{"formula": "hexagonal ordered Cs0.5Rb0.5YSe2", "sg": "P-6m2", "xc": "DFT (PBEsol)", "bulk modulus B0 [GPa]": 39}
{"formula": "trigonal tantalum disilicide", "sg": "P3212", "case": "Pb_{Si}, substitution level 1/18", "xc": "MN15-L", "density of states N(E) averaged over approximately EF ± 0.4 eV [states/eV per atom]": 0.278}